Crystal & Space group & Case & Method & Result \\
\hline
LiLuRh & Pnma & - & DFT (PBE) & net magnetic moment μ 0.0 μ_B/atom \\
Li$_3$Rh$_3$Bi$_4$ & Fm$\bar{3}$m & - & r2SCAN meta-GGA & E$_f$ 0.0 eV atom⁻¹ \\
SrCaAg$_2$P$_2$ & P$\bar{3}$m1 & - & HSE06 hybrid DFT & net magnetic moment μ 0.0 μ_B/atom \\
HgMnS2 & I-42d & - & r²SCAN+rVV10 & volume per atom 23 Å³ per atom \\
AgTcF$_7$ & P$\bar{1}$ & - & r²SCAN+rVV10 & net magnetic moment μ 0.0 μ_B/atom \\
VRu$_2$Be & Fm$\bar{3}$m & - & r2SCAN meta-GGA & calculated VBM–CBM gap 0.0 eV \\
RbAu$_5$ & P6/mmm & - & r2SCAN meta-GGA & E$_f$ -0.2 eV atom⁻¹ \\
NbMnSi & P$\bar{6}$2m & j: 0.66, double counting: fixed, kelvin: 600 & PBEsol+DMFT at 600 K with J = 0.66 eV and a fixed double counting, paramagnetic & DMFT bandgap E$_g$ in the PM phase 0.0 eV; effective mass enhancement from dynamical mean-field theory 2.2; DMFT electronic specific heat coefficient per formula unit 20.6 mJ/(mol K²); largest persistent on-site moment along one axis in the paramagnetic DMFT solution 1.1 μ_B; highest DMFT-calculated instantaneous local moment along the quantization axis 2.20 μ_B \\
MgTaNb & P4/nmm & - & r2SCAN meta-GGA & calculated density 8.48 g/cm³; E$_{compound}$ − E$_{competing}$ phases 189 meV atom⁻¹; cohesive energy of the solid 5.18 eV atom⁻¹; electronic density of states at the Fermi level N(E$_F$) 1.10 per eV per atom \\
Eu2CuAlSn2 & P3m1 & - & r²SCAN+rVV10 & calculated density 7.17 g/cm³; E$_{compound}$ − E$_{competing}$ phases 83 meV atom⁻¹; cohesive energy of the solid 3.83 eV atom⁻¹; electronic density of states at the Fermi level N(E$_F$) 0.26 per eV per atom \\
YSb$_3$F$_{12}$ & R3m & - & r²SCAN+D3 & net magnetic moment μ 0.0 μ_B/atom \\
KB2PO6 & P21 & - & r2SCAN meta-GGA & calculated VBM–CBM gap 6.6 eV \\
MoNiAs2 & P21/m & - & r2SCAN meta-GGA & mismatch between the occupied parts of the Ni d band and the palladium d band 0.39 eV \\
WAlB & Cmcm & - & r2SCAN meta-GGA & volume per atom 12 Å³ per atom \\
K$_2$CrO$_3$ & Cmcm & - & r2SCAN meta-GGA & net magnetic moment μ 0.0 μ_B/atom \\
KNbOF$_3$ & P4mm & - & DFT (PBEsol) & calculated min. direct gap 1.12 eV \\
KCuAu$_4$S$_3$ & Ibam & - & HSE06 hybrid DFT & calculated min. direct gap 2.78 eV \\
LaI & P63/mmc & - & r2SCAN meta-GGA & calculated density 6.58 g/cm³; E$_{compound}$ − E$_{competing}$ phases -7 meV atom⁻¹; cohesive energy of the solid 3.85 eV atom⁻¹; electronic density of states at the Fermi level N(E$_F$) 0.45 per eV per atom \\
MnRuO$_3$ & Pnma & - & r²SCAN+U & largest site-resolved magnetic moment 4.08 μ_B; saturation magnetic polarisation J$_s$ 0.67 T; absolute DOS spin polarization at E$_F$ 100 %; magnetic energy difference ΔE = E$_{other}$ − E$_{FM}$ (lowest-energy other order) 37.1 meV per magnetic atom \\
Tm(OH)$_3$ & Pc & - & optB86b-vdW & E$_f$ -2.0 eV atom⁻¹ \\
NiMn(CO$_3$)$_2$ & R$\bar{3}$ & - & r²SCAN+U & calculated min. direct gap 3.35 eV \\
Th$_3$Pt$_3$Bi$_4$ & I$\bar{4}$3d & - & r²SCAN+rVV10 & volume per atom 25 Å³ per atom \\
Ir$_2$FeGa & Fm$\bar{3}$m & - & DFT (PBE) & volume per atom 14 Å³ per atom \\
CsAg$_3$TiS$_4$ & P$\bar{4}$3m & - & an optimally tuned hybrid (PBE-based, with a spin-orbit correction) & calculated E$_g$^dir − E$_g$ (optimally tuned hybrid) 0.81 eV \\
RbMn$_2$I$_5$ & C2 & - & r2SCAN meta-GGA & maximum altermagnetic spin splitting 0.30 eV; mean altermagnetic spin-splitting energy ⟨ΔE⟩ 0.046 eV; altermagnetic (AM) stabilisation energy ΔE = min(E$_{non}$-AM) − min(E$_{AM}$) 0.0 meV per magnetic atom \\
Na$_3$MoRh$_2$As$_3$ & P2$_1$/m & - & DFT (PBEsol) & calculated density 5.75 g/cm³; electronic density of states at the Fermi level N(E$_F$) 0.33 per eV per atom \\
Sc$_7$Os$_2$Te$_2$ & Imm2 & - & r2SCAN meta-GGA & largest site-resolved magnetic moment 0.35 μ_B; saturation magnetic polarisation J$_s$ 0.00 T; absolute DOS spin polarization at E$_F$ 0.0 %; magnetic energy difference ΔE = E$_{other}$ − E$_{FM}$ (lowest-energy other order) -3 meV per magnetic atom \\
V$_2$O$_3$F & Imma & - & r²SCAN+U+rVV10 fit to orders, Monte Carlo & Curie temperature from energy mapping 191 K \\
Ba3TaAs3Te & P6322 & no spin & r2SCAN meta-GGA & calculated density 5.85 g/cm³; cohesive energy of the solid 4.39 eV atom⁻¹ \\
Mg$_3$Ni$_2$Ga$_2$O$_8$ & C2/m & - & r²SCAN+U & net magnetic moment μ 0.0 μ_B/atom \\
NaMnRuBr$_6$ & P312 & - & r²SCAN+U+rVV10 & net magnetic moment μ 0.0 μ_B/atom \\
MgAu3 & Pm-3m & - & r2SCAN meta-GGA & shear modulus μ 22.8 GPa; E-modulus 64.6 GPa \\